First-principles data

Q: What does PBE0-D3(BJ) give for gaseous HfEt(OMe)3?
A: The μ is 1.77 D, the energy of the highest occupied molecular orbital is -6.57 eV, the calculated E_gap (HOMO-LUMO) is 6.24 eV, the E_ZPE is 492.3 kJ mol⁻¹, the standard molar entropy S°_m(298 K) is 548 J/(mol K) and the harmonic frequency of the strongest IR band is 1224 cm⁻¹.